First-principles data

* RuN3Cl2 (10-1) in C2/m, #12: r2SCAN+rVV10 surface energy per unit area 0.1 J/m^2
* strontium titanium oxide Sr2Ti2O5 in P4/mmm, #123: r2SCAN+U (remark: the magnetic order is undecided) maximum local moment m_max 0.26 μB, saturation magnetization 0.04 T, abs(P(E_F)) 60 %, energy gain of the FM state over the most stable alternative spin configuration 2 meV per magnetic atom
* Y4O4S3 in Amm2, #38: r2SCAN shear modulus of elasticity 50 GPa, Young modulus 128 GPa
* thallium barium tin telluride Tl2BaSnTe4 in Pnma, #62: HSE06 theoretical E_g 1.3 eV
* Be3SiO5 in P-1, #2: r2SCAN E_f -3.0 eV/atom
* KBa3Hf2Nb2O12 in P-4m2, #115: r2SCAN current spin polarization P (majority minus minority) 0.00 %, minimum directional plasma frequency 2.47 eV, ħω_p (largest principal component) 2.51 eV, ρλ 32.4 10⁻¹⁶ Ω m², ρλ figure of merit along the optimum axis 32.4 10⁻¹⁶ Ω m², ρλ along the worst axis 32.4 10⁻¹⁶ Ω m²
* Sr2LaNb4SbO8 in P21/m, #11: r2SCAN magnetization M 0.0 Bohr magnetons per atom
* Pt7S8 in Pmmm: r2SCAN+rVV10, for the best-conducting or the mean polarisation (remark: above a zero of ε1 at 0.57 eV that is too damped to count) lowest plasmon excitation energy (polarization-averaged or polarized along the best-conducting direction) 22.04 eV